Y$_{2}$CuAl [#38] / r²SCAN / E$_{f}$ -0.3 eV per atom